DFT results

At the PET-OMAD-S (machine-learned potential) level, orthorhombic strontium zinc oxide SrZnO₂ (Pnma) shows a mean lattice thermal conductivity at 300 K of 4.024 W/(m K) and a mean lattice thermal conductivity at 300 K with a single isotope of each element of 4.059 W/(m K).
According to HSE12, tetragonal MgAgZn₂ intermetallic (I4/mmm) has a volume of 16.6 Å³ per atom.